TlSnCl3 in R3c, Se substituting for Cl, 1 in 18; AM05 (remark: doubtful: it includes the strain energy of another functional's geometry); substitution energy E_sub: 1.82 eV
Ni5Cu3In4 in P2/m, Al substitutional on In (next to 3 Cu and 7 Ni), 1 in every 8 substituted; DFT (PBEsol); substitution energy E_sub: -1.10 eV
Bi3InS6 in Cm, I substitutional on S (site 3 of 6), 1 in every 18 substituted; r2SCAN meta-GGA (remark: doubtful: it includes the strain energy of another functional's geometry); substitution energy E_sub: 0.67 eV
hcp Ag, substitutional Ta, 1 in every 36 substituted; MS0 (remark: doubtful: it includes the strain energy of another functional's geometry); substitution energy E_sub: 1.92 eV
Pt3In2 in P63/mmc, Re substitutional on Pt, 1 in every 24 substituted; r2SCAN meta-GGA; substitution energy E_sub: 2.90 eV
La2Ni3P4 in P-4m2, Co substitutional on Ni (site 3 of 3), 1 in every 12 substituted; AM05 (remark: doubtful: it includes the strain energy of another functional's geometry); substitution energy E_sub: 0.24 eV
A15 Cr3Ge, Zn substitutional on Cr, 1 in every 24 substituted; HSE06 hybrid DFT; substitution energy E_sub: 0.69 eV
CsRbHgTe in F-43m, Sb substituting for Te, 1 in 8; PET-OMat-S (machine-learned potential); substitution energy E_sub: 2.09 eV
Hf2TlC in P63/mmc, B substitutional on C, 1 in every 8 substituted; vdW-DF-C09 (remark: doubtful: it includes the strain energy of another functional's geometry); substitution energy E_sub: 1.07 eV
MoSi2-type Cr2Al, Zn substitutional on Cr, 1 in every 18 substituted; DFT (PBEsol); substitution energy E_sub: 0.74 eV
Sn3Te in P4/mmm, I substitutional on Te, 1 in every 8 substituted; SCAN+rVV10 (remark: doubtful: it includes the strain energy of another functional's geometry); substitution energy E_sub: 0.14 eV
TiWMn4 in F-43m, Zr substitutional on Ti, 1 in every 4 substituted; AM05 (remark: doubtful: it includes the strain energy of another functional's geometry); substitution energy E_sub: 0.54 eV
Cu2NiZnTe4 in I-42m, Se substitutional on Te, 1 in every 16 substituted; DFT-LDA (remark: doubtful: it includes the strain energy of another functional's geometry); substitution energy E_sub: -0.33 eV
ordered W0.8Mo0.2 in I4/m, Pb substitutional on Mo, 1 in every 5 substituted; r2SCAN meta-GGA; substitution energy E_sub: 3.35 eV
Ca2NI in P63/mmc, Sr substitutional on Ca, 1 in every 16 substituted; DFT-LDA (remark: doubtful: it includes the strain energy of another functional's geometry); substitution energy E_sub: 0.38 eV
Zr3GeO8 in I-42m, Ti substitutional on Zr (8-fold site), 1 in every 12 substituted; r2SCAN+SOC; substitution energy E_sub: 2.46 eV
ScAu3O6 in P-1, Pt substitutional on Au (site 1 of 3), 1 in every 9 substituted; r2SCAN meta-GGA; substitution energy E_sub: -0.59 eV
Rh7Ga in Fm-3m, Al substituting for Ga, 1 in 4; HSE06 hybrid DFT; substitution energy E_sub: -0.85 eV
Ca2SnO4 in Pbam, Au substitutional on Sn, 1 in every 4 substituted; r2SCAN meta-GGA; substitution energy E_sub: 5.87 eV
Ba2AgIn7 in C222, Zn substitutional on In (site 1 of 5), 1 in every 21 substituted; DFT (PBEsol); substitution energy E_sub: 0.19 eV
C15 TiCo2, Ag substitutional on Ti, 1 in every 16 substituted; DFT-LDA (remark: doubtful: it includes the strain energy of another functional's geometry); substitution energy E_sub: 1.53 eV
TiNbFe4 in F-43m, Co substitutional on Fe, 1 in every 16 substituted; DFT-LDA (remark: doubtful: it includes the strain energy of another functional's geometry); substitution energy E_sub: -0.02 eV
Ga2TeS in Cm, Si substituting for Ga (site 1 of 6), 1 in 18; DFT-LDA (remark: doubtful: it includes the strain energy of another functional's geometry); substitution energy E_sub: 1.20 eV
K2ZnGe2O6 in C2221, Hg substituting for Zn, 1 in 4; r2SCAN+SOC (remark: doubtful: it includes the strain energy of another functional's geometry); substitution energy E_sub: 3.07 eV
Nb2V3Al in R-3m, Mo substitutional on vanadium, 1 in every 12 substituted; r2SCAN+SOC (remark: doubtful: it includes the strain energy of another functional's geometry); substitution energy E_sub: -0.23 eV
Ti2Ag in I4/mmm, Y substituting for Ti, 1 in 18; DFT (PBEsol); substitution energy E_sub: 0.77 eV
InGa7Te3Se5 in P3m1, S substitutional on Se (site 3 of 5), 1 in every 15 substituted; mBEEF (remark: doubtful: it includes the strain energy of another functional's geometry); substitution energy E_sub: 0.06 eV
In2HfSe3 in P21/m, Pb substituting for In (6-fold site), 1 in 8; DFT-LDA; substitution energy E_sub: 0.39 eV
La6AuGa in C2/m, Zn substituting for Ga, 1 in 4; HSE06 hybrid DFT (remark: doubtful: the cells may differ in a second way, such as a distortion that only some of them made, so their differences needn't come from the stated change); substitution energy E_sub: 0.49 eV
Ca8Sb5Te in I-4, Pb substitutional on Sb (site 1 of 2), 1 in every 10 substituted; DFT-LDA (remark: doubtful: it includes the strain energy of another functional's geometry); substitution energy E_sub: 1.50 eV
CuInSi2O6 in R3, Sb substituting for Si (site 1 of 2), 1 in 8; rMS-RPBEl (remark: doubtful: it includes the strain energy of another functional's geometry); substitution energy E_sub: 5.24 eV
Ca5Pb3 in P63/mcm, In substitutional on Pb, 1 in every 12 substituted; BEEF-vdW (remark: doubtful: it includes the strain energy of another functional's geometry); substitution energy E_sub: 0.33 eV